Nb3CN2 (space group Immm) by DFT (PBEsol) (remark: doubtful: it includes the strain energy of another functional's geometry) => formation energy -1.03 eV/atom
LiFeI₄ (space group C2/m) by vdW-DF2 (remark: doubtful: it includes the strain energy of another functional's geometry) => formation energy -0.81 eV/atom
ZrSe₂ (space group P2₁/c) by DFT-LDA (remark: doubtful: it includes the strain energy of another functional's geometry) => formation energy -1.32 eV/atom
TiHfCN (space group R3m) by r2SCAN+SOC (remark: doubtful: it includes the strain energy of another functional's geometry) => formation energy -1.52 eV/atom
MgPtMnO4 (space group Imma) by DFT (PBEsol) => formation energy -1.44 eV/atom
MgZn₂S₃ (space group Cc) by DFT-LDA => formation energy -1.09 eV/atom
ordered HfSe₁.₅S₀.₅ (space group P3̄m1) by SevenNet-l3i5+D3(BJ) (machine-learned potential) => formation energy -1.43 eV/atom
ZnHgSSe (space group P3m1) by DFT (PBE) => formation energy -0.46 eV/atom